First-principles data

| Formula | Symmetry | System | Method | Remark | Result |
|---|---|---|---|---|---|
| Nb on Mo's site beside O on S's site in free-standing monolayer 2H-MoS2 | - | - | HSE06 | such values missed their lab check | transition level above valence band (+1/0) -0.21 eV; transition level below conduction band (+1/0) 2.43 eV; transition level relative to the vacuum level (+1/0) -6.58 eV; transition level above valence band (0/-1) 0.77 eV; transition level below conduction band (0/-1) 1.45 eV; transition level relative to the vacuum level (0/-1) -5.60 eV |
| bare (111)-oriented iridium surface | - | reacted MoOCl4 (split into Cl3MoO (on Ir) and Cl (on Ir)), surface coverage 0.98 nm⁻² | r²SCAN on r²SCAN+rVV10 geometries | other products may be lower | work function with the adsorbate 5.48 eV |
| perovskite SrTiO3 with 1 In for Ti and 1 F for O in 4 formula units | - | lowest arrangement found, stress-free, space group P1 | DD-PBE0 on r²SCAN+rVV10 geometries | not checked against measurements | theoretical band gap 3.9 eV |
| α-cristobalite SiO2(101) precovered with 4.9 F/nm², with 3.7 O/nm² each then replaced by 2 F | - | 1.63 nm² slab cell | rev-vdW-DF2//r²SCAN+rVV10 | - | shift of the vacuum level from the unmodified surface (against the potential deep in the slab) 0.12 eV |
| gaseous MoH3⁺ | - | quintet, rearranged, cation of: molybdenum trihydride | ωB97X-D3(BJ) | - | Hirshfeld charge on the Mo atom 0.90 e; least positive Hirshfeld charge on one H atom -0.07 e; most positive Hirshfeld charge on one H atom 0.09 e; Hirshfeld spin population on the Mo atom 3.90; lowest Hirshfeld spin population on one H atom 0.00; highest Hirshfeld spin population on one H atom 0.06 |
| gaseous Zr(OMe)3⁻ | - | anion of: trimethoxozirconium | ωB97M-V//ωB97X-D3(BJ) | - | ground-state spin multiplicity 1 |
| an O vacancy with added NH near the interface of amorphous SiO2 on amorphous InGaZnO4 (model 2) | - | 2.3 Å into the amorphous InGaZnO4 from interface 1 | HISS | one site in one model; the passivant doesn't stay bonded at the defect; includes a wider rearrangement of the stack; not checked against measurements | binding energy (positive if bound) relative to a free NH radical (charge +1 before and after) 4.32 eV |
| tetragonal (P42/nmc) HfO2 co-doped with 3.12 at.% Gd and 3.12 at.% Ta (cation basis) | - | zero external stress, random alloy modelled by one Hf30GdTaO64 SQS | HSE06 | the same calculation in r2SCAN+rVV10 missed its lab check; the tetragonal cell is distorted, and is tetragonal only on average; the cell is held, and may deform if free; linear only in small fields | mean static permittivity (at fixed strain) 47.3; lowest principal static permittivity (at fixed strain) 18.9; middle principal static permittivity (at fixed strain) 58.8; highest principal static permittivity (at fixed strain) 64.2 |
| SiF2N(CH3)2 adsorbed on C49 TiSi2(021) with Si termination (a < c < b setting) | - | - | RPBE//rev-vdW-DF2 | the same calculation in rev-vdW-DF2 missed its lab check | formation energy (against CH4(g), NH3(g), SiH4(g), HF(g) and H2(g)) -0.19 eV |
| gas-phase reaction BeH2 → BeH + H | - | - | a collision-limit estimate on CCSD(T)//PBE0-D3(BJ) | not checked against measurements | log10 of an upper bound on the high-pressure rate constant in s⁻¹ (200 °C) -26.7; log10 of an upper bound on the high-pressure rate constant in s⁻¹ (300 °C) -19.1; log10 of an upper bound on the high-pressure rate constant in s⁻¹ (400 °C) -13.8 |
| reaction MoH(CO)(g) + e⁻ → Mo(CO)⁺(g) + H⁻(g) + e⁻ | - | - | PBE0-D3(BJ)//ωB97X-D3(BJ) | not checked against measurements | thermochemical threshold energy at 0 K 8.55 eV |
| reaction ReO2F(g) + e⁻ → ReO2⁺(g) + F⁻(g) + e⁻ | - | - | r²SCAN-D4//ωB97X-D3(BJ) | not checked against measurements; a ground state's spin is unsure | thermochemical threshold energy at 0 K 11.96 eV |
| bare Si(100) slab with p(2×2) dimer buckling | - | F atom (bonded to Si of the surface; one of 3 alike) of reacted SF4 (split into FS (on Si) and 3 × F (on Si)), surface coverage 0.85 nm⁻² | PBEsol ΔSCF on r²SCAN+rVV10 geometries | its lab check passed, but had no case like this; other products may be lower | core-level F 1s binding energy (from the vacuum level of the adsorbate-free surface, calibrated to one measured line) 690.32 eV |
| gas-phase dissociative ionization e⁻ + SiMe2(SiMe3) → SiMe(SiMe3)⁺ + CH3 + 2 e⁻ | - | - | CCSD(T)//ωB97X-D3(BJ) | not checked against measurements | thermochemical threshold energy at 0 K 9.99 eV |
| HfO2 with the monoclinic P21/c structure and 12.5% cationic substitution by C | - | zero external stress, random alloy modelled by one Hf28C4O64 SQS | r2SCAN | not checked against measurements | mean optical permittivity 4.24 |
| one Li atom on free-standing monolayer GaS with one S vacancy in the upper face | - | - | HSE06+rVV10 on r²SCAN+rVV10 geometries | the same calculation in r2SCAN+rVV10 missed its lab check | energy relative to the free atom (at the transition state for passing through) -0.56 eV; energy relative to an adatom on the pristine sheet (at the transition state for passing through) 0.62 eV |
| InP | F-43m | in shear on (111) along [11-2], other stresses relaxed | HSE06 on r²SCAN geometries | the same calculation in r2SCAN missed its lab check | ideal shear strength (estimated at r2SCAN's peak strain) 5.23 GPa |
| gas-phase abstraction Rh(C2H4)2(acac) + H → Rh(CH3C(O)CHC(CH2)O)(C2H4)2 + H2 | - | acac: acetylacetonate | transition-state theory with Eckart tunneling on PW6B95-D3(BJ)//ωB97X-D3(BJ) | not checked against measurements | log10 of the rate constant in cm³ molecule⁻¹ s⁻¹ (100 °C, high-pressure limit) -13.1; log10 of the rate constant in cm³ molecule⁻¹ s⁻¹ (200 °C, high-pressure limit) -12.6; log10 of the rate constant in cm³ molecule⁻¹ s⁻¹ (300 °C, high-pressure limit) -12.2; log10 of the rate constant in cm³ molecule⁻¹ s⁻¹ (400 °C, high-pressure limit) -11.8 |
| TiO2 in the rutile structure with Al on 1 of the Ti sites and F on 1 of the O sites in 8 formula units | - | lowest-energy configuration found, (001) film under -2% biaxial strain, space group Cm | LDA | not checked against measurements | strain energy relative to the stress-free cell 28.2 meV per formula unit; mean in-plane stress (positive if tensile) -7.8 GPa |
| bare (110)-oriented tungsten surface | - | C atom (in C4H9S; bonded to 2 H, C and S) of reacted BuSH (split into C4H9S (on W) and H (on W)), surface coverage 0.88 nm⁻² | r²SCAN ΔSCF on r²SCAN+rVV10 geometries | not checked against measurements; other products may be lower | core-level C 1s binding-energy shift (relative to C bonded to 2 H, C and S in gaseous BuSH, after adding the adsorbate-free surface's work function) -1.44 eV; initial-state part of the C 1s shift (relative to C bonded to 2 H, C and S in gaseous BuSH, after adding the adsorbate-free surface's work function) 1.49 eV; final-state (screening) part of the C 1s shift (relative to C bonded to 2 H, C and S in gaseous BuSH, after adding the adsorbate-free surface's work function) -2.93 eV |
| dissociative ionization of gaseous GaCl(NH2) into Ga(NH2) + Cl⁺ + 2 e⁻ by electron impact | - | - | B2GP-PLYP-D3(BJ)//ωB97X-D3(BJ) | not checked against measurements | thermochemical threshold energy at 0 K 15.31 eV |
| HfZrO4 (hafnium zirconate) | Pc, no. 7 | Y–vacancy complex (YHf–VO), +1 charge state, polar o-phase, Hf and Zr ordered on alternate (001) planes, O site with O–Hf = 2.04–2.13 Å (×2) and O–Zr = 2.17 Å (×1) | r2SCAN | - | Bader charge of O (one atom 3.5 Å from the defect's centre) -1.33 e; Bader charge of O (one atom 3.7 Å from the defect's centre) -1.35 e; Bader charge of Zr (one atom 3.9 Å from the defect's centre) 2.68 e; Bader charge of O (mean over 3 atoms 4.9 Å from the defect's centre) -1.33 e; Bader charge of Zr (one atom 5.4 Å from the defect's centre) 2.67 e |
| amorphous oxide with a metal composition of In:Ga:Zn = 5:1:3 | - | O atom (neighbours Ga at 1.84 Å (which has 4 O), Ga at 1.91 Å (3 O), In at 2.16 Å (6 O); 3.09 Å from the defect) at an O vacancy (charge 0; the missing O was bonded to 2 In, 1 Ga and 1 Zn; nearest metals Ga at 1.7 Å, Zn at 1.7 Å, In at 2.5 Å, In at 3.0 Å and Ga at 3.5 Å) | r²SCAN with half a core hole | such values missed their lab check; a learned potential made the glass | shift of the onset of the O K-edge absorption (relative to the same atom without the defect) -0.14 eV; shift of the centroid of the O K-edge absorption (relative to the same atom without the defect) -0.05 eV |
| Al0.83Sc0.17N (wurtzite), Ga content 33.3% of cation sites | - | zero external stress, random alloy modelled by one Al24Ga16Sc8N48 SQS | r²SCAN+rVV10 | - | volume per cation site 22.55 Å³; c/a ratio 1.592; mean internal parameter u 0.3833 |